First-principles data

At the HSE06+D3(BJ) level, MgThBr6 [C2/m] shows a volume per atom of 31.3 A^3/atom.
At the PBEsol level, TiW6 [R-3m] shows a bulk resistivity at room temperature of 5.0 micro-ohm cm.
At the MACE-MPA-0 (machine-learned potential) level, CaNiRuSi2 [I-4m2] shows a stiffness matrix element C44 of 60.97 GPa, a VRH Poisson's ratio of 0.278, a v_L (polycrystal) of 5.929 km s⁻¹, a polycrystalline transverse sound velocity of 3.288 km s⁻¹ and a Θ_D (elastic) of 430.2 K.
According to PBEsol, TlInPd2F6 [Fm-3m] has a bulk modulus B_0 of 84 GPa.
According to PBEsol, WNbRuNi [P-1] (remark: doubtful: the average over energy may be far from the value at the Fermi level itself, and can even change the other way) has a DOS within ~0.4 eV of E_F of 0.750 states/eV per atom.
According to PET-MAD-S 1.6 (machine-learned potential), ZnSn4Se5 [I4] has an enthalpy of formation of -0.43 eV/atom.
At the r2SCAN level, InB3As4 [R3m] (pressurized to 10 GPa) shows a lattice parameter a of 3.240 angstrom, a unit-cell edge length c of 40.16 angstrom, a density of 6.098 g/cm3, a mean nearest-neighbour distance of 2.085 angstrom and a mean distance between the indium site and the 4 closest atoms of 3.029 angstrom.
According to PBEsol, Mg6Ag2Pd [P-3m1] has an enthalpy of formation of -0.26 eV/atom.
According to GW (G0W0 from r²SCAN), Be2Zn3S4Se [I-4m2] (+1.2% shear strain between [100] and [001]) has a calculated band-gap energy of 4.20 eV.
At the TM level, CaCo2Si2 [I4/mmm] shows a volume per atom of 14.5 A^3/atom.
According to r2SCAN, Cd3BiI3 [Pm] has an average electron effective mass of 0.09 m_e.
At the PBEsol+DMFT level, TiPt4 [I4/m] shows a largest persistent d-electron local moment in the paramagnet of 0.136 μB, a largest unscreened (instantaneous) d-shell local moment of 1.557 μB and a mass enhancement factor of 1.046.
According to MACE-MPA-0 (machine-learned potential), B4NPAs2 [Pm] (remark: doubtful: the cell is unstable against strain in DFT) has a Θ_D (elastic) of 659.0 K.
According to r2SCAN, Li2SnO3 [Cmmm] has an average ε_∞ of 3.392 and an orientationally averaged refractive index in the long-wavelength limit of 1.842.
At the r2SCAN level, In2Ga5P4As3 [Cm] shows a lowest ω_opt(Γ) (< 0 if imaginary) of 54.93 cm-1.
According to PBEsol, Ti3PtZn2 [P4mm] has a volume per atom of 15.2 A^3/atom.
At the PET-OMat-S (machine-learned potential) level, CdYAsSe [R3m] shows a volume per atom of 32.3 A^3/atom.
At the TM level, Ta2GaB [R3m] (on the lattice of Ta2GaC) shows a DOS within ~0.2 eV of E_F of 0.287 states/eV per atom and an average v_F of 5.404 10⁵ m/s.
At the LDA level, NbSnS2Se2 [P-6m2] (pressurized to 1.5 GPa) shows a calculated band-gap energy of 0.00 eV.
According to r2SCAN, K2NaNbO8 [I-42m] has a density of 3.203 g/cm3, a mean nearest-neighbour distance of 1.810 angstrom, a lattice parameter a of 6.686 angstrom, a unit-cell edge length c of 7.471 angstrom and a mean distance between the niobium site and the 8 closest atoms of 2.031 angstrom.
According to LDA, Cs5AuO2Te [P4/mmm] has a Hill shear modulus of 9.11 GPa, an isotropic Young's modulus in the Voigt–Reuss–Hill (VRH) scheme of 24.31 GPa, a stiffness matrix element C11 of 42.47 GPa, a stiffness matrix element C12 of 10.90 GPa and a stiffness matrix element C13 of 15.40 GPa.
According to rVV10, ZrTaS4 [Cm] has a DOS within ~0.2 eV of E_F of 0.890 states/eV per atom, a Hill shear modulus of 19.97 GPa, an isotropic Young's modulus in the Voigt–Reuss–Hill (VRH) scheme of 52.45 GPa and a VRH Poisson's ratio of 0.313.
According to PBEsol, In2GeS [R-3m] has a lowest ω_opt(Γ) (< 0 if imaginary) of 83.40 cm-1.
At the r2SCAN level, ScGe2InSeS4 [Cm] shows a lowest ω_opt(Γ) (< 0 if imaginary) of -113.1 cm-1.